First-principles data

Formula & Symmetry & Functional & Result & lab value \\
\hline
wurtzite LiBr & P63mc & DFT-PBE & static εr 5.0 & LiBr (Fm-3m): static permittivity = 13.295 (300 K) \\
rhombohedral Mg2GeZnO4 & R3m, #160 & DFT-PBE & harmonic mean of the directional hole effective masses 2.417 mₑ & - \\